compound  case  functional  ΔZPE‡ (transition state minus adsorbed state) [eV]  ΔE_ZPE of the TS with respect to the separated reactants [eV]  change in the pre-reaction adsorption energy on including ZPE [eV]  zero-point energy correction to the reaction energy from the separated reactants to the product [eV]
Si(001)-(2×1) with SB steps having rebonded edges and H passivation away from the reaction site  reaction In(CH3)3(g) → In(CH3)2* + CH3* (dissociative adsorption) at two neighbouring rebonded atoms at a step's foot (bare Si and bare Si), lateral cell area of 4.73 nm²  r2SCAN+rVV10  -0.01  -0.01  0.00  0.08
clean AlN(10-10) surface  reaction SiH4(g) → SiH3* + H* (dissociative adsorption; SiH3 goes to the Al atom and H to the N atom) at two top atoms that face each other across a trough (bare Al and bare N), lateral cell area of 1.23 nm²  r2SCAN+rVV10  -0.09  -0.04  0.05  0.11